{"formula": "cation-deficient wurtzite Al₀.₇₅Sc₀.₂₅N with 2.08% of cation sites vacant to compensate O on 6.25% of anion sites", "case": "ε = -3% (biaxial), (0001) film, Al₃₅Sc₁₂N₄₅O₃ SQS supercell, collective wurtzite-to-wurtzite inversion via the layered-hexagonal geometry", "xc": "LDA", "remark": "not checked against measurements", "switching barrier [meV per formula unit]": 469.8, "energy of the reversed state relative to the start, with the dopants left in place [meV per formula unit]": 9.4}
{"formula": "wurtzite AlN alloyed with Be and Si at 4.17% and 4.17% of the cation sites, respectively", "case": "0 GPa, one Al₄₄Be₂Si₂N₄₈ quasirandom supercell, lowest of the unconstrained ferroelectric switching paths found, 48 formula units", "xc": "r2SCAN+rVV10", "remark": "not checked against measurements", "switching barrier [meV per formula unit]": 88.5}
{"formula": "wz-GaN with a cation-site Fe concentration of 8.33%", "case": "unstressed, one Ga₄₄Fe₄N₄₈ SQS, uniform polarity inversion across the flat-layer hexagonal state", "xc": "LDA", "remark": "not checked against measurements; an electronic state is unsure", "switching barrier [meV per formula unit]": 439.5, "energy of the reversed state relative to the start, with the dopants left in place [meV per formula unit]": 0.0}
{"formula": "polar orthorhombic (Pca21) ZrO2 with Sc on 6.25% of the cation sites and V on 6.25% of the cation sites", "case": "stress-free, one quasi-random Zr28Sc2V2O64 cell, uniform polarization reversal with oxygen crossing the cation planes, through Pbcm", "xc": "r2SCAN+rVV10", "remark": "not checked against measurements", "switching barrier [meV per formula unit]": 107.3, "energy of the reversed state relative to the start, with the dopants left in place [meV per formula unit]": 3.2, "spontaneous polarization (half the charge switched along c) [μC/cm²]": 79.3}
{"formula": "wurtzite AlN alloyed with Ca and Hf at 8.33% and 8.33% of the cation sites, respectively", "case": "ε = 0% (biaxial), (0001) film, Al₄₀Ca₄Hf₄N₄₈ SQS supercell, collective wurtzite-to-wurtzite inversion via the layered-hexagonal geometry", "xc": "LDA", "remark": "not checked against measurements", "switching barrier [meV per formula unit]": 325.5, "energy of the reversed state relative to the start, with the dopants left in place [meV per formula unit]": 15.1, "spontaneous polarization (half the charge switched along c) [μC/cm²]": 123.2}
{"formula": "wurtzite ZnO with Cd on 8.33% of the cation sites", "case": "(0001) film at -1% biaxial strain, one quasi-random Zn44Cd4O48 cell, lowest unconstrained path found for polarization reversal in 48 formula units", "xc": "GGA-PBEsol", "remark": "not checked against measurements", "switching barrier [meV per formula unit]": 59.0}
{"formula": "wurtzite GaN alloyed with Zn and Si at 8.33% and 8.33% of the cation sites, respectively", "case": "(0001) film, -2% biaxial strain, one Ga₄₀Zn₄Si₄N₄₈ SQS, lowest-barrier unconstrained switching path found, 48 f.u.", "xc": "r2SCAN+rVV10", "remark": "not checked against measurements", "switching barrier [meV per formula unit]": 118.0}
{"formula": "polar orthorhombic (Pca21) Hf0.5Zr0.5O2 with Lu on 6.25% of the cation sites and compensating vacancies on 1.56% of the O sites", "case": "(111) film at 0% biaxial strain, one quasi-random Hf15Zr15Lu2O63 cell, lowest unconstrained path found for polarization reversal in 32 formula units", "xc": "HSE06 on r2SCAN+rVV10 geometries", "remark": "not checked against measurements; its saddle is one of uniform reversal", "switching barrier [meV per formula unit]": 41.8}